Computed values

HSE12 predicts that the (010) surface of NiCu2Sn4 (space group C2/m) (10.3 Å film) has a workfunction of 4.5 eV.
HSE06 predicts that the (100) facet of Al₃CuRu₂ (space group P4/nmm) (8.5 Å film) has a workfunction of 4.9 eV.
MS-B86bl predicts that a (001) slab of C₂Nb₂V (about 11 Å thick (on the ordered crystal's own axes)) has a workfunction of 3.0 eV.
PBEsol gives the (110) surface of LaY2Cu (space group P4/mmm) (4.9 Å film) a workfunction of 3.1 eV.
PBEsol gives S substituting for Te (next to 1 Ge and 2 Sb) in a sheet of GeSbTe3 (16.7% S) (remark: doubtful) a workfunction of 5.1 eV.
r2SCAN gives the (100) facet of Ca₂InPt₂ (space group C2/c) (9.7 Å film) a workfunction of 3.2 eV.
BEEF-vdW predicts that the (100) facet of Ga₂OY₄ (space group I4/mmm) (11.2 Å film) has a workfunction of 3.2 eV.
r2SCAN predicts that the (110) facet of Ag₂CuMg (space group Fm3̄m) (6.7 Å film) (remark: doubtful: the k-mesh, or the interpolation on it, may be too coarse) has a workfunction of 4.2 eV.